Calculated properties

- Fr2MoAgI6 (Fm-3m): PBEsol largest spin moment on one atom 2.371 μB
- AlInO<sub>3</sub> (R3m): SevenNet-0+D3(BJ) (machine-learned potential) formation energy -2.38 eV per atom
- NiCoIn<sub>2</sub>Sb<sub>2</sub> (R3m), (10-10) in-plane biaxial strain of -1%: r²SCAN (remark: without LO-TO splitting) highest zone-center phonon frequency 205 cm⁻¹
- HfMoN2 (P-6): LDA (remark: doubtful: it includes the strain energy of another functional's geometry) formation energy -1.43 eV per atom
- YNbO4 (P2/c), +1.2% uniaxial strain along [100]: PBEsol energy relative to the unstrained cell 1.269 meV/atom, uniaxial stress, positive in tension 2.836 GPa
- ordered CdSe<sub>0.5</sub>S<sub>0.5</sub> (P3m1): HSE06 volume 27.2 Å³ per atom
- FeSc<sub>3</sub>O (Pm-3m), (111) in-plane biaxial strain of -1%: AM05 net magnetic moment 0.24 μB per atom
- SrLiNaSiO<sub>4</sub> (I-4): PBEsol volume 11.9 Å³ per atom
- LiNbO3-type SnZnO<sub>3</sub>, (11-20) in-plane biaxial strain of +3%: PBEsol (remark: doubtful) mean electronic relative permittivity 5.171, long-wavelength refractive index (mean over directions) 2.274
- ordered AgIn<sub>0.5</sub>Al<sub>0.5</sub>Se<sub>2</sub> (I-4): PET-MAD-S 1.6 (machine-learned potential) volume 26.3 Å³ per atom
- PdRb<sub>2</sub>S<sub>2</sub> (Immm): PET-OMat-S+D3(BJ) (machine-learned potential) lowest optical phonon at the zone centre (negative if imaginary) 61.58 cm⁻¹
- RuMo<sub>2</sub>TiN<sub>2</sub> (Imm2): PBEsol density of states within about 0.2 eV of the Fermi level 0.544 states/eV per atom, shear modulus (Hill average) 121.2 GPa, Young's modulus (Hill average) 317.8 GPa, Drude plasma energy (mean over directions) 3.150 eV, resistivity times mean free path, ρλ (mean over directions) 15.60 10⁻¹⁶ Ω m², Poisson's ratio (Hill average) 0.311
- PtHfSSe<sub>3</sub> (P3m1), +4.5% biaxial (0001) strain at constant perpendicular cell length: rVV10 energy relative to the unstrained cell 44.58 meV/atom, mean in-plane stress, positive in tension 6.173 GPa
- MgAsSe3 (R-3): rVV10 volume 25.6 Å³ per atom
- Ta<sub>2</sub>Hf<sub>3</sub>Sc (P-62m): PBEsol (remark: without LO-TO splitting) highest zone-center phonon frequency 201 cm⁻¹
- NbSi<sub>2</sub> (Cmcm), +2.4% biaxial (001) strain at constant perpendicular cell length: v2-sregTM density of states within about 0.2 eV of the Fermi level 0.434 states/eV per atom
- ZnNiY<sub>2</sub> (P4/mmm): MACE-MPA-0 (machine-learned potential) formation energy -0.37 eV per atom
- AgAu<sub>2</sub>Cu<sub>2</sub> (C2/c), (001) in-plane biaxial strain of +1.5%: HSE06 calculated band gap 0.00 eV
- LaMg<sub>3</sub>Ca<sub>2</sub> (P4/mmm): HSE06 density of states within about 0.2 eV of the Fermi level 0.790 states/eV per atom
- ordered K<sub>0.25</sub>Rb<sub>0.75</sub>AgSe (I4mm): r²SCAN formation energy -0.78 eV per atom
- Cd3Zn2Se3STe (Cm): HSE06 lowest optical phonon at the zone centre (negative if imaginary) 35.58 cm⁻¹
- Mg<sub>3</sub>BeS<sub>2</sub>Se<sub>2</sub> (R3m): r²SCAN hole mass (harmonic mean over directions) 0.684 m_e
- ordered SnSi<sub>1.5</sub>Ge<sub>0.5</sub>C<sub>2</sub> (P3m1), +1% strain along the [11-20] axis, no transverse cell relaxation: LAK density of states within about 0.2 eV of the Fermi level 0.081 states/eV per atom
- Ba<sub>2</sub>H<sub>2</sub>AtCl (P4mm): r²SCAN density 5.078 g/cm³, mean distance to the nearest neighbour 2.906 Å, mean distance from At to its 14 nearest neighbours 3.980 Å, mean distance from Cl to its 14 nearest neighbours 3.680 Å
- Te4O4Se3S (Cm): HSE06+D3(BJ) formation energy -0.43 eV per atom
- Pb3STe2 (P-3m1): WC volume 30.6 Å³ per atom
- Au<sub>3</sub>Hf<sub>2</sub>Mg (P4/mmm), under an applied pressure of 10 GPa: PBEsol lowest optical phonon at the zone centre (negative if imaginary) 63.83 cm⁻¹
- CeZrPd2Sb2 (C2/m), +1.5% uniaxial strain along [11-20]: PBEsol volume 21.2 Å³ per atom
- PdIrLa<sub>2</sub> (Amm2): r²SCAN density of states within about 0.2 eV of the Fermi level 0.542 states/eV per atom, mean Fermi velocity 5.530 10⁵ m/s, Drude plasma energy (mean over directions) 4.423 eV, resistivity times mean free path, ρλ (mean over directions) 15.25 10⁻¹⁶ Ω m²
- ordered Mg<sub>0.25</sub>Zn<sub>0.75</sub>S<sub>0.75</sub>Se<sub>0.25</sub> (Amm2), (001) in-plane biaxial strain of -2%: r²SCAN calculated smallest direct gap 2.481 eV
- NbOClBr<sub>2</sub> (C2): B1WC calculated band gap 3.15 eV
- AlGa<sub>5</sub>As<sub>2</sub>Sb<sub>4</sub> (P3m1): MACE-MPA-0 (machine-learned potential) (remark: without LO-TO splitting) highest zone-center phonon frequency 297 cm⁻¹